Simulation summary

When tetragonal GeO2 (under biaxial strain of +2% in the (110) plane) is calculated with HSE06, the calculated smallest direct gap is 3.141 eV. As measured, unstrained GeO2 (rutile, P42/mnm) has a band gap of 4.68 eV.
When ZrMo2B2 (I4/mmm) is calculated with r2SCAN, the density of states within about 0.2 eV of the Fermi level is 0.321 states/eV per atom, the Drude plasma energy (mean over directions) is 5.552 eV, the Drude plasma energy (in the basal plane) is 5.748 eV, the Drude plasma energy (along c) is 5.138 eV, the resistivity times mean free path, ρλ (mean over directions) is 11.43 10⁻¹⁶ Ω m² and the resistivity times mean free path, ρλ (in the basal plane) is 10.68 10⁻¹⁶ Ω m².
When Sc2AlN3 (C2/m) is calculated with PET-OMAD-S (machine-learned potential) (remark: without LO-TO splitting), the highest zone-center phonon frequency is 744 cm-1.
When LaLu3O6 (Pmn21) (+2% (100) biaxial strain, out-of-plane dimension fixed) is calculated with PBEsol, the mean in-plane stress, positive in tension is 6.243 GPa.
We ran HSE06 on SrO (P63/mmc) and found that its calculated band gap is 4.38 eV. Experimentally, SrO (Fm-3m) has a band gap of 6.0 eV.
We ran optB88-vdW on Ba2PbF6 (Immm) (under biaxial strain of +1.6% in the (010) plane) and found that its volume is 19.1 Å³/atom.
We ran MACE-MPA-0 (machine-learned potential) on Cu3C (R-3c) and found that its elastic constant C44 is 43.48 GPa, its highest zone-centre vibration of the computed cell is 573.9 cm⁻¹, its Poisson's ratio (Hill average) is 0.336, its longitudinal speed of sound in a polycrystal is 4.087 km/s, its transverse speed of sound in a polycrystal is 2.030 km/s and its elastic Debye temperature is 301.6 K.
We ran LAK on YScAlN3 (P3m1) and found that its mean electron effective mass is 0.34 m_e.